{"compound": "CoHfSi", "space_group": "P4/nmm", "method": "LDA", "density of states within about 0.4 eV of the Fermi level [states/eV per atom]": 0.690}
{"compound": "Au3PdMn2", "space_group": "Cmmm", "method": "r2SCAN+rVV10", "density of states within about 0.4 eV of the Fermi level [states/eV per atom]": 0.372, "largest spin moment on one atom [μB]": 4.377}
{"compound": "AlPtTa", "space_group": "F-43m", "method": "TASK", "mean electron mass [electron masses]": 0.19}
{"compound": "CuNi3", "space_group": "Pmm2", "system": "Pt on the Ni site (PtNi) (site 1 of 3), substitution level 1/24", "method": "PET-OMat-S (machine-learned potential)", "substitution energy [eV]": -0.28}
{"compound": "BeAg2SnS4", "space_group": "I-4", "method": "PET-MAD-S 1.6 (machine-learned potential)", "bulk modulus [GPa]": 61}
{"compound": "AlGaBaTe4", "system": "(100)-oriented film, roughly 8 angstroms thick, using the ordered phase's crystallographic axes", "method": "r2SCAN", "ionization potential [eV]": 5.74}
{"compound": "Tl2MgSiTe3Se", "space_group": "Cm", "method": "HSEsol", "hole mass (harmonic mean over directions) [m_e]": 0.477}
{"compound": "BiRhBr6", "space_group": "C2", "system": "sheet, 3 layers", "method": "r2SCAN+D3(BJ)", "hole mass (harmonic mean over directions) [m_e]": 2.339}
{"compound": "Cu2MnGeS4", "space_group": "Pmn21", "system": "neutral H interstitial, 32-atom cell, from the pure elements", "method": "r2SCAN+rVV10", "defect formation energy [eV]": 0.88}
{"compound": "ordered In0.6Al0.4P0.4As0.6", "space_group": "Imm2", "system": "neutral As self-interstitial (As_i), 30-site supercell", "method": "r2SCAN+D3(BJ)", "remark": "doubtful: the moment doesn't fit the electron count, so bands are partly filled on this k-mesh", "net spin moment of the cell [μB]": 0.501, "largest spin moment on one atom [μB]": 0.090}
{"compound": "In2Ag4SbAsSe8", "space_group": "Cm", "method": "r2SCANh", "calculated band gap [eV]": 1.80}
{"compound": "MnPtNi4", "space_group": "P2/m", "method": "r2SCAN", "volume [Å³ per atom]": 11.9}
{"compound": "AgLa2Si2", "space_group": "P4/mbm", "system": "neutral Ag-on-Si antisite defect (AgSi), 30-atom simulation cell, with respect to the elemental phases", "method": "MACE-MPA-0 (machine-learned potential)", "defect formation energy [eV]": 1.16}
{"compound": "ordered HfSb0.5As0.25P0.25", "space_group": "P-3m1", "system": "neutral As-on-Sb antisite defect (AsSb), 32-site supercell", "method": "r2SCAN", "mean outward shift of the defect site's first shell of neighbours [Å]": -0.110, "largest shift of a host atom [Å]": 0.121}
{"compound": "PdSr2", "space_group": "I4/mmm", "method": "r2SCAN+SOC", "density of states within about 0.4 eV of the Fermi level [states/eV per atom]": 0.588}
{"compound": "La6CaTe8", "space_group": "I4/mmm", "system": "neutral H interstitial (H_i), 30-atom simulation cell, with respect to the elemental phases", "method": "HSE06", "remark": "doubtful: it includes the strain energy of another functional's geometry", "defect formation energy [eV]": -0.03}